GdTe₂ (P4/nmm) by PBEsol => spin polarisation near the Fermi level -73.65 %, largest spin moment on one atom 6.925 μB
h-Fe₃O₄ (Cmcm), osmium substituting for iron (site 1 of 2), substitution level 1/18 by r2SCAN (remark: not the ground state; doubtful) => spin polarisation near the Fermi level -92.98 %, net spin moment of the cell 76 μB, largest spin moment on one atom 3.921 μB
half-Heusler YbNiSb, neutral ytterbium vacancy, 24-atom host supercell by r2SCAN (remark: 4f moments left out) => spin polarisation near the Fermi level -19.95 %, net spin moment of the cell 4.44 μB, largest spin moment on one atom 0.696 μB
CsCuCoS₂ (I4̄m2), (100) facet, t_film = 7.7 Å by r2SCAN (remark: doubtful) => spin polarisation near the Fermi level -28.82 %
Sc₃RhCo₂ (P4/mmm) by HSE06 => spin polarisation near the Fermi level 20.19 %, largest spin moment on one atom 1.352 μB
MgMoF₆ (R3̄) by PBEsol => spin polarisation near the Fermi level 100 %, largest spin moment on one atom 1.241 μB
CaCo₄In₆ (I4̄2m), (001) facet, t_film = 9.5 Å by PBEsol (remark: doubtful) => spin polarisation near the Fermi level -37.30 %
CrAg₈ (I4/mmm), (001) facet, t_film = 6.1 Å by r2SCAN => spin polarisation near the Fermi level 16.00 %, largest spin moment on one atom 4.308 μB